Compound; System; Theory; Remark; Result
gas-phase reaction Fe(iPr-amd)3 + H2O → Fe(OH)(iPr-amd)2 + HiPr-amd; iPr-amd: N,N'-diisopropylacetamidinato; PBE0-D3(BJ); a ground state's spin is unsure; "size of the imaginary frequency along the reaction coordinate at the transition state 969 cm^-1; breaking O-H bond length in the transition state 1.216 angstrom; breaking Fe-N bond length in the transition state 2.929 angstrom; length of the incipient N-H bond at the first-order saddle point 1.262 angstrom; length of the incipient Fe-O bond at the first-order saddle point 1.949 angstrom"
orthorhombic GeSe; Ruᵢ; DD-RSH-CAM; "a lower state may be missing; less sure for a partly filled d or f shell; a charge may not be stable; this method missed its lab check"; "trap level E_t − E_v (+/2+) 0.60 eV; trap depth E_c − E_t (+/2+) 0.69 eV; trap level E_t − E_v (0/+) 0.62 eV; trap depth E_c − E_t (0/+) 0.68 eV; trap level E_t − E_v (-/0) 0.80 eV; trap depth E_c − E_t (-/0) 0.49 eV"
polar orthorhombic (Pca21) Hf0.5Zr0.5O2 with Al on 3.12% of the cation sites, Ga on 3.12% of the cation sites and compensating vacancies on 1.56% of the O sites; stress-free, one quasi-random Hf15Zr15AlGaO63 cell, uniform polarization reversal with oxygen crossing the cation planes, through Pbcm; LDA; "the same calculation in r2SCAN+rVV10 missed its lab check; real films switch at far lower fields"; "intrinsic coercive field from the maximum slope of the switching path, forward 17.3 MV/cm; intrinsic coercive field from the maximum slope of the switching path, backward 16.1 MV/cm"
initially bare α-MoO3(010), after replacing 10.8 O per nm² by 2 F each; reaction O(surface) + 2 HF(g) → 2 F(surface) + H2O(g), 1.29 nm² cell; HSE06//r2SCAN+rVV10; "not checked against measurements; a rebuilt layer, which a real surface needn't reach; the slab may be too thin"; "cumulative average reaction energy up to this coverage, starting from zero -0.39 eV; avg. reaction energy, initial coverage 7.0 nm⁻², final coverage as stated -0.28 eV"
β-Si₃N₄(0001) slab capped with 6.0 NH₂/nm² and 6.0 NH/nm²; etch step (*N)2(*NH)Si(CF3) + HCl(g) → (*N)2(*NH)SiCl + CHF3(g) (HCl replacing CF3), lateral cell size: 1.50 nm²; HSE06-D3(BJ)//r2SCAN+rVV10 with a ωB97M-V cluster correction; not checked against measurements; "energy change on adsorption of the intact reactant (negative if bound) -0.21 eV; ΣE(isolated products) − ΣE(isolated reactants) -1.30 eV; E(adsorbed products) − E(separated reactants) -1.62 eV; energy required to desorb the volatile reaction product 0.33 eV"
parallel bilayer of HfS2 on H-MoTe2 in AbA BcA stacking; stacking listed bottom to top, anions in uppercase, layers strained to a common in-plane lattice constant; HSE06 on r2SCAN+rVV10 geometries; not checked against measurements; calculated bandgap energy 0.30 eV
wurtzite GaN doped with Zr (12.5% of cation sites), charge-compensated by cation vacancies (4.17% of cation sites); fully relaxed, single Ga₄₀Zr₆N₄₈ SQS, single domain; LDA; not checked against measurements; "piezoelectric stress coefficient e33 1.73 C m⁻²; piezoelectric stress coefficient e31 -0.45 C m⁻²; piezoelectric stress coefficient e15 -0.28 C m⁻²; e31,eff of a substrate-clamped thin film -1.11 C m⁻²"
reaction Ru(cymene)(tmm)* → Ru(tmm)* + cymene* on Ru(0001); cymene: p-cymene, tmm: trimethylenemethane; harmonic transition-state theory on r2SCAN+rVV10//rev-vdW-DF2; "the same calculation in rev-vdW-DF2 missed its lab check on barriers; DFT didn't follow the whole path; the saddle is mainly another motion than the bond's breaking"; "log₁₀ of the forward rate constant k_f (s⁻¹) at 200 °C 4.2; log₁₀ of the forward rate constant k_f (s⁻¹) at 300 °C 5.7; log₁₀ of the forward rate constant k_f (s⁻¹) at 400 °C 6.7; log10 of the reverse rate constant in s⁻¹ at 300 °C, per site at unit coverages -23.3; base-10 logarithm of the reactive sticking coefficient at 300 °C 0.0"